Simulation summary

a-HfO$_2$ slab with 6.7 surface OH per nm², reaction [I]* + Hf(NMe2)4 → NMe2* + [I]Hf(NMe2)3 (Hf(NMe2)4 = tetrakis(dimethylamido)hafnium) at a full inhibitor layer of iodoethane (bound by EtI → C2H5* + I*; 1.7 per nm²), less one molecule per cell,, 1.19 nm² supercell, gas pressure 10 Pa | transition-state theory on ωB97M-V//r²SCAN+rVV10 (remark: not checked against measurements; from a constrained structure, not a true saddle; one patch of a glass that a learned potential made; the constraint may raise the top; with estimated vibrations) | log10 of the rate constant of the reaction from the adsorbed state in s⁻¹ (250 °C): -0.2
F⁻ production by DEA to gas-phase OsF$_3$ with OsF$_2$ as the neutral fragment | PBE0-D3(BJ)//ωB97X-D3(BJ) (remark: not checked against measurements) | thermochemical threshold energy at 0 K: 0.51 eV
O(2×1)/Mo(110) with threefold-hollow adsorption at θ_O = 0.5, F atom (in F4Mo; bonded to Mo; one of 3 alike) of reacted MoF6 (split into F4Mo (on Mo and O) and 2 × F (on Mo)), areal coverage of 0.89 per square nanometer | RPBE ΔSCF on r²SCAN+rVV10 geometries (remark: not checked against measurements; other products may be lower) | core-level F 1s binding-energy shift (relative to F bonded to Mo in gaseous MoF6, after adding the adsorbate-free surface's work function): -4.20 eV
rutile TiO$_2$ with 2 Sc_Ti and 1 V_O per 8-f.u. cell, most energetically favorable configuration examined, (101) film epitaxially constrained to the SnO$_2$ lattice, symmetry P1, ideal rutile parent-cell axes | DFT-PBEsol (remark: not checked against measurements) | lattice constant a: 4.756 Å | lattice constant b: 4.772 Å | lattice constant c: 3.021 Å | volume per formula unit: 34.16 Å³ | largest deviation of a cell angle from 90°: 4.0 degrees
Cu in Fm-3m, F-H pair (F on Cu's site and interstitial H), 108-site supercell, 2.09 Å apart, sharing no host neighbours, H beside 3 Cu | RPBE on rescaled r²SCAN geometries (remark: not checked against measurements) | binding energy (positive if they attract): 0.070 eV
GSFE-curve midpoint (u/b = 0.5, b = 1/6[11$\bar{2}$]) on (111) in random fcc Cu$_{0.917}$Si$_{0.083}$, local composition same as the bulk alloy (unsegregated) | RPBE on r²SCAN geometries (remark: not checked against measurements) | generalized stacking fault energy: 123 mJ/m²
Ca-substituted Pbca HfO$_2$ (antipolar orthorhombic), Ca/(all cations) = 3.12%, compensating O vacancy site fraction = 1.56%, in-plane lattice fixed to the polar phase's (001) plane at -2% biaxial strain, most stable orientation of this phase, one Hf$_{31}$CaO$_{63}$ special quasirandom structure | r²SCAN+rVV10 | volume per cation site: 33.05 Å³ | mean in-plane stress (positive if tensile): -0.2 GPa
α-cristobalite SiO$_2$(101) surface with 4.9 single silanol groups per nm², band of the bend of CH bonded to two C and Hf (mixed with the C-C stretch of CH bonded to two C and Hf; the 3rd highest in wavenumber of 5 such; 2 modes per cell) at the reacting site before the step O-Hf(C5H5)(NMe2)2* → O-HfH(C5H5)(NMe2)* + MeN=CH2 (earlier: HfCp(NMe2)3 binds at O-H and loses NMe2 as HNMe2), 1.6 nm² per periodic cell | r²SCAN+rVV10 | share of the named motion in the band: 57 %
stepped Ir(211) with one Ir atom at a depth of 2.2 Å replaced by Zn | r²SCAN+rVV10 on rescaled rev-vdW-DF2 geometries (remark: the same calculation in rev-vdW-DF2 missed its lab check on pure metals) | substitution energy (Zn taken from solid Zn, Ir returned to solid Ir): -0.60 eV | segregation energy (from the like site 4.6 Å deep, negative if this site is favored): -0.56 eV
NO on amorphous InGaZnO$_4$ with 6.9 OH/nm², not dissociated, surface concentration 0.86E14 cm-2 | ωB97M-V//r²SCAN+rVV10 (remark: not checked against measurements; one small patch, and a learned potential made the glass; the surface is metastable, as it has a lower form) | adsorption energy (negative if bound): -0.30 eV
Al(CH3CH(CH2)CH3)2(CH2CHCH2) adsorbed on Al/Ni-terminated NiAl(110) | r²SCAN+rVV10//rev-vdW-DF2 (remark: the same calculation in rev-vdW-DF2 missed its lab check; some starts fell apart, so it may be short-lived) | adsorption energy (negative if bound): -1.83 eV | formation energy (against Al(s), CH4(g) and H2(g)): 7.61 eV
transition state for gas-phase ligand exchange between TiCl$_4$ and SiH$_2$Cl$_2$ to give TiHCl$_3$ and SiHCl$_3$, singlet-state reaction | ωB97X-D3(BJ) | Si-Cl distance (forming bond): 2.26 Å | Si-Cl Mayer bond order (forming bond): 0.70